Crystal & Case & Theory & Remark & Percolation barrier for permeation through the glass, measured from the free gas [eV] & Overall diffusion barrier along the optimal minimum-energy path (MEP) through the glass, referenced to the lowest-energy site [eV] \\
\hline
densified amorphous SiO2 & one CO molecule, at one cell's bottleneck, in a ring of 7 Si and 7 O atoms, centred 2.03 Å from the nearest atom of the undisturbed glass, closest contact C to O 2.41 Å & rev-vdW-DF2 on r2SCAN+rVV10 geometries & not checked against measurements; the glass is a bond-switching model & 1.99 & 2.00 \\